First-principles data

According to r2SCAN+rVV10, single In atom on free-standing ML 1H-MoSe2 with one empty Se column (remark: this method missed its lab check) has an adsorption energy at the most stable site, relative to the isolated atom (positive = bound) of 2.46 eV, an adsorption energy at the most stable site relative to bulk In, negative if more stable than the bulk of 0.18 eV and a ΔE at the most stable site, relative to an adatom on the defect-free sheet of -1.26 eV. According to transition-state theory on r2SCAN+rVV10, MoCl5 adsorbed on a full inhibitor layer of butanoic acid (bound by nPrCOOH + OH* → C4H7O2* + H2O; 4.5 per nm²) on amorphous Al2O3 surface bearing 7.2 OH groups per nm² (in-plane cell area 1.11 nm²) (remark: not checked against measurements; one patch of a glass that a learned potential made; the slab has a lower form; with estimated vibrations) has a log10(k_des/s⁻¹) for molecular desorption at 250 °C of 12.5. According to harmonic transition-state theory on RPBE//rev-vdW-DF2, hydrogen transfer from adsorbed BHN(C(CH3)(NCH3))(CH3) to the Co(0001) surface leaving adsorbed BN(C(CH3)(NCH3))(CH3) has a common logarithm of the rate constant of the back reaction in s⁻¹ per site, at 300 °C and unit coverages of 2.3. At the r2SCAN-D4//ωB97X-D3(BJ) level, the dissociation of gaseous ZrF4(AsH3) into ZrF4 and AsH3 (remark: not checked against measurements) shows a BDE(0 K) of 0.27 eV. According to optB88-vdW//rev-vdW-DF2, AlClF2 adsorbed on the Al/Co termination of CoAl(110) (remark: the same calculation in rev-vdW-DF2 missed its lab check) has a ΔE_ads (negative for stable adsorption) of -2.01 eV and an E_f (vs. Al(s), HCl(g), HF(g), H2(g)) of -5.82 eV. At the LAK on r2SCAN geometries level, a Zn atom (bonded to 4 O; 3.70 Å from the defect) at an O vacancy (charge +2; the missing O was bonded to 4 Zn; nearest metals Zn at 2.1 Å, Zn at 2.4 Å, Zn at 2.5 Å, Zn at 2.9 Å and Ga at 3.0 Å) in amorphous ternary oxide containing gallium and zinc in a mole ratio of 1 to 2 (remark: such values missed their lab check; a learned potential made the glass; includes a lasting rearrangement of the glass) shows a ⁶⁷Zn quadrupole coupling constant (C_Q) of 8.7 MHz. According to HSE06 on r2SCAN geometries, an In atom (neighbours O at 2.11, 2.14, 2.15, 2.15, 2.18 and 2.34 Å; nearest metal Ga at 3.07 Å; 4.5 Å from the defect) at interstitial H (charge 0; as H on metal; nearest metals Zn at 1.7 Å, In at 2.1 Å, In at 2.7 Å, In at 3.1 Å and Ga at 3.3 Å) in amorphous-phase InGaZnO4 (remark: a learned potential made the glass; the structure isn't a minimum in HSE06; this method's Ga and In couplings were 30 to 70% too small in two measured radicals; the isotropic part lacks core polarization; this form is never the stable one in HSE06) has an A_iso(¹¹⁵In) of -51.1 MHz, a principal value of A(¹¹⁵In) with the smallest magnitude of -41.0 MHz, a ¹¹⁵In HFCC (intermediate-magnitude principal component) of -56.0 MHz and a strongest principal hyperfine coupling to the indium-115 nucleus of -56.2 MHz. At the transition-state theory on ωB97M-V//r2SCAN+rVV10 level, the reaction CoCp(CO)2 → Co(C5H5)(CO)* + CO (CoCp(CO)2 = dicarbonyl(cyclopentadienyl)cobalt) on amorphous SiO2 surface bearing 4.1 OH groups per nm² (1.45 nm² supercell, gas pressure 10 Pa) (remark: r2SCAN+rVV10 missed its lab check on sticking probabilities; one patch of a glass that a learned potential made; the slab has a lower form; with estimated vibrations) shows a common logarithm of the forward reaction rate coefficient (per second, from the adsorbed state) at 250 °C of -4.6. According to B2GP-PLYP-D3(BJ)//ωB97X-D3(BJ), the gas-phase dissociative electron attachment e⁻ + PCl2(NHtBu) → PCl2⁻ + NHtBu (remark: not checked against measurements) has a thermochemical threshold at 0 K of 1.76 eV. According to r2SCAN with half a core hole, an O atom (of a hydroxyl; neighbours Ga at 1.84 Å (which has 4 O), In at 2.17 Å (6 O); H at 0.997 Å; 1.0 Å from the defect) at interstitial H (charge +1; as a hydroxyl; nearest metals Zn at 2.4 Å, Ga at 2.4 Å, In at 2.7 Å, Zn at 3.1 Å and In at 3.1 Å) in amorphous phase of In-Ga-Zn-O with 1:3:2 cation stoichiometry (broadened by 1 eV, energy scale aligned to the experimental peak of ZnO) (remark: such values missed their lab check; a learned potential made the glass) has an E_onset (O K-edge, σ = 0.25 Mb) of 533.09 eV, an E_centroid (O K-edge XAS, 528–548 eV) of 540.53 eV, an E_peak (O K-edge XAS, peak 1 of 3) of 535.3 eV, an energy of the 2nd of 3 maxima in the oxygen K-edge X-ray absorption spectrum of 541.1 eV and an energy of the 3rd of 3 absorption maxima at the oxygen K edge of 544.4 eV. At the r2SCAN-D4//ωB97X-D3(BJ) level, the gas-phase dissociative electron attachment e⁻ + AsH2Ph → AsH2 + Ph⁻ (remark: not checked against measurements) shows a thermochemical threshold at 0 K of 2.02 eV. According to r2SCAN+rVV10, a freestanding ZrO2 membrane with (001) faces and 8 cation layers, derived from the polar oIII polymorph (Pca2_1) (bulk polarization along c, both surfaces with 2 H2O adsorbed apiece per 27 Å² cell, surface polarity assigned as cleaved) (remark: not checked against measurements; the film left that phase as it relaxed, and what it became depends on the search) has a ⟨d_bond⟩ in cation layer 7 from the P+ face of 2.127 Å and a ⟨d_bond⟩ in cation layer 8 from the P+ face of 2.130 Å. According to ωB97M-V//r2SCAN+rVV10, the reaction HfBr2* + 2 F* → Hf vacancy + HfF2Br2(g) at a top Hf atom (originally bonded to 6 F) on amorphous HfOF2 (1.39 nm² cell) (remark: not checked against measurements; one site of one small amorphous model) has an E_des(etch product) of 3.08 eV. According to scalar-relativistic ωB97M-V, an isolated pair of neutral F and Ta atoms (lowest electronic state found, relative to the separate atoms) (remark: not checked against measurements; lacks spin-orbit coupling, which matters here) has an interaction energy ΔE_int at 1.4 Å of 0.187 eV and an interaction energy ΔE_int at 1.5 Å of -3.195 eV. At the ωB97M(2)//PBE0-D3(BJ) level, the gas-phase reaction Hf(SiH3)4 → Hf(SiH3)3 + SiH3 (remark: not checked against measurements) shows a bond dissociation enthalpy at 298 K of 250.8 kJ/mol. According to r2SCAN+rVV10, one H2 molecule in vitreous Si2N2O (static, min.-energy site, 1 cell, d(center–nearest atom) = 2.7 Å in pristine glass, min. contact d(H···N) = 2.36 Å) (remark: a learned potential made the glass) has a net Bader charge on the molecule of -0.02 e, a molecular bond length d of 0.747 Å, a maximum atomic displacement of the glass of 0.05 Å and an E_strain (glass) of 0.01 eV.